Calculated properties

formula & symmetry & system & functional & result & experiment \\
\hline
Sr$_{2}$LaCuNi$_{2}$Mo$_{2}$O$_{12}$ & P2$_{1}$ & - & r2SCAN+U & ρ 5.90 g/cm^3; formation energy with respect to competing phases 119 meV per atom & - \\
vanadate hydroxyapatite (Ca$_{5}$V$_{3}$O$_{12}$(OH)) & P6$_{3}$ & no spin & r2SCAN+U & ρ 3.22 g/cm^3 & Ca5V3O12(OH) (apatite, P63/m): density 3.204 g/cm³ (X-ray density, from lattice parameters) \\